DFT results

Pd2Th3O8 (No. 139) by HSE06 hybrid DFT → calculated bandgap energy 2.50 eV